| Compound | Space group | Functional | Volume [Å³/atom] |
|---|---|---|---|
| VOF | P2/m | r²SCAN+U | 11.0 |